DFT results

With r2SCAN+D3(BJ)-ATM, we obtain for ordered Sb2Se1.5Te1.5 [Pm] a computed widest DOS gap near the Fermi level E_F of 0.632 eV and a computed electronic gap between occupied and empty levels of 0.632 eV. Measurements on Sb2Se1.5Te1.5 (alloy) find an optical gap of 0.09 eV (optical properties).
With LDA (VWN), we obtain for a sheet of TaMoS4 [Pmmn] (1 layer) an electronic DOS in a window of about ±0.2 eV centered on the Fermi energy of 0.456 states/eV per atom.
Calculations on Pt substituting for Cu in theta-CuGa2 [P4/mmm] (under -0.75% of biaxial strain in the (001) plane, 12.5% Pt) with PBEsol yield an electronic DOS in a window of about ±0.4 eV centered on the Fermi energy of 0.260 states/eV per atom.
Calculations on ordered Al1.5In0.5S3 [R3] with revPBE (remark: doubtful: it includes the strain energy of another functional's geometry) yield a heat of formation of -0.8 eV per atom.
Calculations on the (001) surface of Ni [Fm-3m] (10.6 Å film) with WC yield a degree of spin polarisation around E_F of -80.76 % and a largest atomic spin magnetic moment of 0.754 Bohr magnetons.
With PBE, we obtain for rock-salt CdTe [Fm-3m] an electronic DOS in a window of about ±0.2 eV centered on the Fermi energy of 0.441 states/eV per atom and an average v_F of 5.405 10⁵ m/s.
Calculations on a two-dimensional structure of 1T-SnSSe (layer number N = 1) with SCAN (remark: doubtful) yield a VBM depth below vacuum of 6.6 eV.
Calculations on the α-cristobalite-like carbon dioxide(100) surface (thickness t = 8.2 Å) with LDA yield a conduction band minimum below the vacuum level of 4.7 eV.
With HSE06@PBE, we obtain for the rutile zinc difluoride(110) surface (thickness t = 10.0 Å) a computed minimum direct band gap of 5.518 eV. In the lab, bulk ZnF2 (P42/mnm) shows a band gap of 7.0 eV.
With PBEsol, we obtain for the Pt_Cu defect in BiCuSeO [P4/nmm] (1 of 8 replaced) a computed electronic gap between occupied and empty levels of 0.000 eV.
Calculations on Fe2Co5 [C2/m] with PBEsol yield a computed electronic band gap of 0.0 eV.
Calculations on the (001) surface of eta-AuSn4 [Ccce] (6.7 Å film) with PET-OMAD-S (machine-learned potential) yield an E_surf of 0.6 J/m2.
Calculations on HfSnS4 [Imma] with PBEsol yield a hole effective mass (harmonic mean over directions) of 0.327 m_e.
Calculations on a neutral Sn-on-Si antisite (site 3 of 4) in SnSi4C5 [R3m] (30-atom cell) with PBE+D3(BJ) yield a computed widest DOS gap near the Fermi level E_F of 1.028 eV and a computed electronic gap between occupied and empty levels of 1.028 eV.
Calculations on a two-dimensional structure of ordered InSe0.5S0.5 [Cm] (2-layer-thick film) with PBE+D3(BJ) (remark: doubtful) yield a conduction band minimum below the vacuum level of 4.6 eV.
With WC, we obtain for the In2GaP3(010) surface [Imm2] (thickness t = 18.2 Å) a computed minimum direct band gap of 1.013 eV.
With r²SCAN, we obtain for the hexagonal indium(III) nitride(10-10) surface (thickness t = 6.1 Å) a VBM depth below vacuum of 5.3 eV.
Calculations on ordered Si0.5Ge0.25Sn0.25 [P3m1] with LDA yield an electronic DOS in a window of about ±0.4 eV centered on the Fermi energy of 0.096 states/eV per atom.
Calculations on the CuAl3(10-10) surface [P-3m1] (thickness t = 9.6 Å) with PBE yield an electronic DOS in a window of about ±0.2 eV centered on the Fermi energy of 0.319 states/eV per atom.
With LDA, we obtain for the Al_Ge defect (site 6 of 7) in Ge7C [Cm] (dopant: Al, 14.3%) (remark: doubtful) an electronic DOS in a window of about ±0.4 eV centered on the Fermi energy of 0.137 states/eV per atom.
Calculations on the (100) surface of CoNiB2 [Pmn21] (7.4 Å film) with PBEsol yield an E_surf of 3.2 J/m2.
Calculations on the P_C defect in Ge2SiC [Pmm2] (dopant: P, 12.5%) with r²SCAN (remark: doubtful: the cells may differ in a second way, such as a distortion that only some of them made, so their differences needn't come from the stated change) yield an electronic DOS in a window of about ±0.4 eV centered on the Fermi energy of 0.115 states/eV per atom.
Calculations on a thin film exposing the (110) face of HfCd (≈9-Å-thick layer, film plane {100} in the underlying cubic frame) with PBEsol yield a work function of 3.8 eV.
Calculations on a two-dimensional structure of niobium disulphide (NbS2) [P-3m1] (4-layer-thick film) with LDA yield a computed electronic band gap of 0.0 eV. In experiments on bulk NbS2 (phase not stated), the band gap is 0 eV (a metal, no gap).
Calculations on the neutral V_Tl defect (next to 3 Br and 3 I) in Tl3Br2I [P-6m2] (relative to the pure elements, supercell of 24 atoms) with MACE-MPA-0 (machine-learned potential) yield a formation energy of 1.7 eV.
Calculations on CsRbK2Nb4O12 [I4/mmm] with PBE0 yield a computed electronic band gap of 3.4 eV.
Calculations on the Al_Ge defect in Mg2SnGeO6 [R3] (1 of 4 replaced) with PBE yield a net μ_spin per cell of 0.999 Bohr magnetons and a largest atomic spin magnetic moment of 0.092 Bohr magnetons.
With SevenNet-l3i5 (machine-learned potential), we obtain for the pyrite-type palladium diantimonide(001) surface (thickness t = 12.9 Å) an E_surf of 0.4 J/m2.
Calculations on the neutral Li_i defect in TiSn2Se6 [R-3] (relative to the pure elements, supercell of 36 atoms) with LDA (remark: doubtful: it includes the strain energy of another functional's geometry) yield a formation energy of -2.4 eV.
With r²SCAN, we obtain for the neutral C_i defect in Ba3Au2 [R-3] (calculated in a cell of 30 atoms) an electronic DOS in a window of about ±0.4 eV centered on the Fermi energy of 0.779 states/eV per atom.
Calculations on the ordered W0.6Mo0.4(100) surface [C2/m] (thickness t = 7.0 Å) with PBE yield an electronic DOS in a window of about ±0.2 eV centered on the Fermi energy of 0.872 states/eV per atom.
With revTPSS, we obtain for Pt2GeSi [P21/m] an electronic DOS in a window of about ±0.4 eV centered on the Fermi energy of 0.259 states/eV per atom.